First-principles data

crystal; space group; system; functional; remark; result
AlCoFe7Nb3; P3m1, No. 156; V(Nb)^{0} (next to 3 Al, 3 Co, 9 Fe and 1 Nb), 36-atom simulation cell; r2SCAN meta-GGA; not the ground state; "mean density of states in a window of roughly ±0.4 eV centred on EF 0.822 states/eV per atom; spin polarisation in the vicinity of the Fermi level 8.39 %; total magnetization of the cell 48.94 μB; highest spin magnetic moment among all atomic sites 2.679 μB"
O4RuTi(001) surface; P21/c, No. 14; 9.7 Å thick film; r2SCAN meta-GGA; -; computed E_gap 0.0 eV
H3NO6Sr2; P-62m, No. 189; K(Sr), on 1 of 4 sublattice sites; HLE17; -; "total magnetization of the cell 1.01 μB; highest spin magnetic moment among all atomic sites 0.141 μB"
In6Ga2TeSe7; Cm; -; HSE06+D3; -; "a 20.78 Å; length of lattice vector b 4.001 Å; lattice constant c 13.87 Å; calculated density 5.265 g/cm3; mean nearest-neighbor separation 2.584 Å; conventional unit-cell parameter β 124.4 °"
Au2MgYZn2; P-3m1, No. 164; -; r2SCAN meta-GGA; -; "a 4.461 Å; lattice constant c 6.581 Å"
La6SSn2Te3; P-1, No. 2; -; HSE06 hybrid DFT; -; mean density of states in a window of roughly ±0.4 eV centred on EF 0.338 states/eV per atom
Sn4S3SeTe4; P3m1; neutral Sn vacancy (site 1 of 4), 36-atom cell; rVV10; -; mean density of states in a window of roughly ±0.4 eV centred on EF 0.398 states/eV per atom
AuGe3Sr2; Fmmm, No. 69; V(Au)^{0}, 24-atom simulation cell; HSE06 hybrid DFT; -; mean density of states in a window of roughly ±0.4 eV centred on EF 0.220 states/eV per atom
Au2CaPd3; R-3m, No. 166; -; SCAN+rVV10; -; mean density of states in a window of roughly ±0.4 eV centred on EF 0.524 states/eV per atom
Ba3Sr2In4; P-3m1; K substituting for Sr, 1 in 8; DFT (PBEsol); -; ΔE_sub 1.0 eV
CaO; -; Sc(Ca), doped with 6.25% scandium; r2SCAN meta-GGA; doubtful: the moment doesn't fit the electron count, so bands are partly filled on this k-mesh; "total magnetization of the cell 0.778 μB; highest spin magnetic moment among all atomic sites 0.148 μB"
B2CRh2Th(100) surface; I4/mmm, No. 139; 7.7 Å thick film; MS-B86bl; doubtful: it includes the strain energy of another functional's geometry; surface energy σ 2.2 J/m²
AsCoHfZr(100) surface; P21/m, No. 11; 9.9 Å thick film; r2SCAN meta-GGA; -; mean density of states in a window of roughly ±0.2 eV centred on EF 0.666 states/eV per atom
La3Co2In4; P3; -; HISS; -; mean density of states in a window of roughly ±0.4 eV centred on EF 0.505 states/eV per atom
C15 Co2Ti; -; Rh(Ti), on 1 of 8 sublattice sites; DFT (PBEsol); -; ΔE_sub 0.5 eV
BaInO5Ta; -; (110) surface slab, ~11 Å thick, indexed on the ordered crystal's axes, outermost Ba replaced by Ra; HSE06 hybrid DFT; -; electron affinity χ 2.0 eV